DFT results

* RhMgRbCl₆ (space group P312, #149): HSE06 calculated band gap 3.6 eV
* ordered TaWSe₃.₅Te₀.₅ (space group Pm, #6), neutral Se interstitial (Seᵢ), 24-atom simulation cell: r²SCAN+rVV10 largest shift of a host atom 0.590 Å
* Zn₃La₄Si₅ (space group P6̄m2, #187), Hg dopant on a Zn site (HgZn) (site 2 of 2), 1 out of 9: MS0 density of states within about 0.4 eV of the Fermi level 0.426 states/eV per atom
* Cd₂MgS₂Te(112̄0) (space group P3m1, #156), slab thickness = 6.4 Å: PBEsol+D3 calculated smallest direct gap 1.954 eV